compound, system, method, remark, "log10 of the net turnover frequency in s⁻¹ at 150 °C, neglecting competing reactions", "log10 of the net turnover frequency in s⁻¹ at 250 °C, neglecting competing reactions", "log10 of the net turnover frequency in s⁻¹ at 350 °C, neglecting competing reactions"
bare Ru(0001), "reaction [C6H17N2Si]* + RuCp2 → C5H5* + [C6H17N2Si]Ru(C5H5)* (RuCp2 = bis(cyclopentadienyl)ruthenium) at a full inhibitor layer of bis(dimethylamino)dimethylsilane (bound by SiMe2(NMe2)2 → SiC6H17N2* + ½ H2; 1.9 per nm²), 1.57 nm² cell, gas at 10 Pa", transition-state theory on r2SCAN+rVV10, "not checked against measurements; an unconfirmed saddle; the product can fall back, so it assumes a further step that takes 1 s; with estimated vibrations", -20.6, -19.3, -18.3
amorphous Si3N4 with 4.3 NH2 and 4.3 NH per nm², "reaction N-H* + RuCp2 → N-Ru(C5H5)* + CpH (RuCp2 = bis(cyclopentadienyl)ruthenium) at a full inhibitor layer of acetic acid (bound by AcOH + NH2* → C2H3O2* + NH3; 4.3 per nm²), less one molecule per cell,, 1.16 nm² cell, gas at 10 Pa", transition-state theory on HSE06-D3(BJ)//r2SCAN+rVV10, not checked against measurements; its edge-sharing tetrahedra may be unusually reactive; one patch of a glass that a learned potential made; the slab has a lower form; with estimated vibrations, -33.2, -27.0, -22.7